DFT results

Sn2Cu2Pr (P4/nmm), (1 0 0) face, 6.6-Å-thick slab | PBEsol | N(E) within ~0.2 eV of EF 1.812 states/eV per atom | near-EF spin polarization 73.91 % | maximum local spin moment 2.265 μB
RhO2 (Pa-3), (111) surface, 8.3 Å film | r2SCAN+D3(BJ)-ATM | N(E) within ~0.2 eV of EF 0.760 states/eV per atom
AlZnPd4Zr2 (P-3m1), (10-10) face, 3.7-Å-thick slab | PBEsol | N(E) within ~0.2 eV of EF 0.797 states/eV per atom
Ni4PdSc5 (P4/mmm), (1 1 0) face, 6.7-Å-thick slab | r²SCAN (remark: doubtful) | N(E) within ~0.2 eV of EF 0.700 states/eV per atom